W in Im-3m, I at an interstitial site, under 1 bar each of HI and H2, if no compound forms by r2SCAN+rVV10 on rescaled r2SCAN geometries (remark: not checked against measurements; the small cell strains the interstitial, raising its energy) -> log10 of the solubility in I atoms per host atom (100 °C) -204.5, log10 of the solubility in I atoms per host atom (400 °C) -115.6, log10 of the solubility in I atoms per host atom (800 °C) -74.2